formula  system  theory  remark  result
Ge-terminated Si(001)-(2×1), clean apart from the reaction site, with Ge as the top atomic layer  reaction BH* → B* + H* (decomposition of an adsorbed fragment; the group's H moves to a surface Ge atom that is two bonds from its site) bridging the two atoms of one dimer (Ge and Ge), 2.36 nm² surface cell  HSE06-D3(BJ)//r²SCAN+rVV10  r2SCAN+rVV10 missed its lab check on barriers  activation energy barrier (E_a) 1.72 eV
clean AlAs (110)  reaction PH3(g) → PH2* + H* (dissociative adsorption; PH2 goes to the Al atom and H to the As atom) at two bonded surface atoms (bare Al and bare As), 1.36 nm² surface cell  r²SCAN+rVV10  this method missed its lab check on barriers  E_a (relative to the adsorbed state) 1.38 eV; energy of the transition state above the separated reactants 0.37 eV; reverse barrier height E_b,rev 1.03 eV
hydroxylated monoclinic HfO2(-111), with 2.3 terminal OH and 2.3 bridging OH per nm²  reaction O-H* + AlMe2(OiPr) → O-AlMe(OiPr)* + CH4 (first ligand exchange), 1.31 nm² cell  rev-vdW-DF2//r²SCAN+rVV10  r2SCAN+rVV10 missed its lab check on barriers  forward barrier from the adsorbed state 0.60 eV; ΔE_TS (vs. separated reactants) -2.22 eV; E_a,rev (from adsorbed products) 1.87 eV
hydrogen-terminated Si(110) surface  reaction H* + H* → H2(g) (recombinative desorption) at two bonded surface atoms (Si-H and Si-H), 1.25 nm² surface cell  HSE06-D3(BJ)//r²SCAN+rVV10  r2SCAN+rVV10 missed its lab check on barriers  activation energy barrier (E_a) 2.83 eV; activation energy of the reverse reaction starting from the adsorbed products 0.67 eV
non-crystalline Si3N4 with 4.3 surface NH2 and 4.3 surface NH per square nanometer  reaction N-H* + butanal → N-(butanal·H)*, 1.16 nm² supercell  rev-vdW-DF2//r²SCAN+rVV10  r2SCAN+rVV10 missed its lab check on barriers; its edge-sharing tetrahedra may be unusually reactive; one patch of a glass that a learned potential made; the slab has a lower form  activation energy E_a referenced to the adsorbed state 0.63 eV; saddle-point energy relative to the isolated reactants 0.01 eV
methyl-terminated amorphous SiO2 with residual OH (2.8 Si-CH3 and 1.4 OH per nm²), a model of SiOCH  reaction OH* + benzotriazole → C6H4N3* + H2O, 1.45 nm² supercell  rev-vdW-DF2//r²SCAN+rVV10  r2SCAN+rVV10 missed its lab check on barriers; one patch of a glass that a learned potential made; the slab may have a lower form  activation energy E_a referenced to the adsorbed state 1.40 eV; saddle-point energy relative to the isolated reactants 0.50 eV
(100) germanium with a 2×1 dimer reconstruction and every dimer atom singly H-terminated  etch step (*Ge)GeF3 + H2O(g) → *GeH + GeF3(OH)(g) (H2O breaking the last Ge-Ge back bond; once the site has reacted with 2 HF), 1.28 nm² surface cell  rev-vdW-DF2//r²SCAN+rVV10  r2SCAN+rVV10 missed its lab check on barriers  forward barrier from the adsorbed state 2.13 eV; ΔE_TS vs. isolated reactants 1.82 eV
hydroxyl-covered α-Al2O3(0001) surface bearing 15.3 bridging OH groups nm⁻²  reaction O-H* + InMe3 → O-InMe2* + CH4 (first ligand exchange), 1.37 nm² surface cell  HSE06-D3(BJ)//r²SCAN+rVV10  r2SCAN+rVV10 missed its lab check on barriers  E_a (relative to the adsorbed state) 1.11 eV; energy of the transition state above the separated reactants -0.24 eV; activation energy of the reverse reaction starting from the adsorbed products 1.53 eV
OH-terminated a-WO3 (4.1 OH/nm²) as a model for tungsten native oxide  reaction HfCp2Me2 → Hf(C5H5)2Me* + Me* (HfCp2Me2 = bis(cyclopentadienyl)dimethylhafnium), 1.46 nm² supercell  HSE06-D3(BJ)//r²SCAN+rVV10  r2SCAN+rVV10 missed its lab check on barriers; one patch of a glass that a learned potential made  activation energy E_a referenced to the adsorbed state 0.40 eV; saddle-point energy relative to the isolated reactants -0.47 eV